rev-vdW-DF2 run on alpha-cristobalite SiO2 (101) surface carrying 4.9 × 10¹⁴ single silanols/cm², band of the Si-O stretch of OH bonded to Si (mixed with the bend of OH bonded to Ge; motion of the slab's own bonds; 4 modes per cell) at the reacting site before the step Ge-O-H* + Hf(NMe2)4 → Ge-O-Hf(NMe2)3* + HNMe2 (earlier: GeCl4 binds at O-H and loses Cl as HCl, then H2O replaces the grafted group's Cl with OH, releasing HCl (three times)), computational cell 1.6 nm² in area (remark: such values missed their lab check in r2SCAN+rVV10) finished: harmonic wavenumber (intensity-weighted mean) = 899 cm-1